First-principles data

Ni3Pt2Zn4 [C2/m] | r²SCAN | Ni 3d orbital occupancy per atom: 9.0 | occupied Ni 3d band center relative to the Fermi level: -1.52 eV | Pt 5d orbital occupancy per atom: 9.3 | occupied Pt 5d band center relative to the Fermi level: -3.69 eV | Zn 3d orbital occupancy per atom: 10 | occupied Zn 3d band center relative to the Fermi level: -7.51 eV
Cu2MnTe4 [Imma] | r²SCAN | Te 5p orbital occupancy per atom: 4.5 | occupied Te 5p band center relative to the Fermi level: -3.04 eV
Hf2Mo3Cr [R-3m] | r²SCAN | Hf 5d orbital occupancy per atom: 2.9 | occupied Hf 5d band center relative to the Fermi level: -1.72 eV | Mo 4d orbital occupancy per atom: 5.3 | occupied Mo 4d band center relative to the Fermi level: -2.28 eV | Cr 3d orbital occupancy per atom: 5.0 | occupied Cr 3d band center relative to the Fermi level: -1.75 eV
Ba2Ag2Au3 [Cmcm] | r²SCAN | Ba 5p orbital occupancy per atom: 6.0 | occupied Ba 5p band center relative to the Fermi level: -14.00 eV | Ag 4d orbital occupancy per atom: 9.9 | occupied Ag 4d band center relative to the Fermi level: -4.64 eV | Au 5d orbital occupancy per atom: 9.8 | occupied Au 5d band center relative to the Fermi level: -4.46 eV
C2H6O6Zn [P2_1/c] | r2SCAN+rVV10 | Zn 3d orbital occupancy per atom: 10 | Zn 3d-band center vs. VBM (occupied states): -3.65 eV | H 1s orbital occupancy per atom: 0.5 | H 1s-band center vs. VBM (occupied states): -6.31 eV | C 2p orbital occupancy per atom: 2.0 | C 2p-band center vs. VBM (occupied states): -6.01 eV
La5NiAu2 [Pbam] | r²SCAN | La 5d orbital occupancy per atom: 2.3 | occupied La 5d band center relative to the Fermi level: -1.53 eV | La 4f orbital occupancy per atom: 0.1 | occupied La 4f band center relative to the Fermi level: -1.55 eV | Ni 3d orbital occupancy per atom: 8.8 | occupied Ni 3d band center relative to the Fermi level: -2.52 eV
Mg2Pd8Ga [C2/m] | r²SCAN | Pd 4d orbital occupancy per atom: 9.5 | occupied Pd 4d band center relative to the Fermi level: -2.64 eV | Ga 4s orbital occupancy per atom: 1.2 | occupied Ga 4s band center relative to the Fermi level: -6.86 eV | Ga 4p orbital occupancy per atom: 2.0 | occupied Ga 4p band center relative to the Fermi level: -3.78 eV
Ag2HgSnTe2S2 [C2] | r2SCAN+rVV10 | Sn 5p orbital occupancy per atom: 2.1 | Te 5s orbital occupancy per atom: 1.8 | Te 5s-band center vs. VBM (occupied states): -11.28 eV | Te 5p orbital occupancy per atom: 4.6 | Te 5p-band center vs. VBM (occupied states): -2.57 eV | S 3p orbital occupancy per atom: 4.8
Fe2Pd9Ag [P4/mmm] | r²SCAN | Fe 3d orbital occupancy per atom: 6.3 | occupied Fe 3d band center relative to the Fermi level: -4.04 eV | Pd 4d orbital occupancy per atom: 9.3 | occupied Pd 4d band center relative to the Fermi level: -2.74 eV | Ag 4d orbital occupancy per atom: 9.8 | occupied Ag 4d band center relative to the Fermi level: -4.36 eV
Ga2AtBr [C2/m] | r2SCAN+rVV10 | Ga 4s orbital occupancy per atom: 1.2 | Ga 4s-band center vs. VBM (occupied states): -6.84 eV | Ga 4p orbital occupancy per atom: 1.7 | At 6p orbital occupancy per atom: 5.1 | At 6p-band center vs. VBM (occupied states): -2.88 eV | Br 4p orbital occupancy per atom: 5.3
Ba3YbNb2O9 [P-3m1] | r²SCAN | Nb 4d orbital occupancy per atom: 2.6 | occupied Nb 4d band center relative to the Fermi level: -6.46 eV | O 2p orbital occupancy per atom: 5.0 | occupied O 2p band center relative to the Fermi level: -5.17 eV
KTl2Zn2F7 [I4/mmm] | r²SCAN | Zn 3d orbital occupancy per atom: 10 | Zn 3d-band center vs. VBM (occupied states): -3.44 eV | F 2p orbital occupancy per atom: 5.7 | F 2p-band center vs. VBM (occupied states): -2.82 eV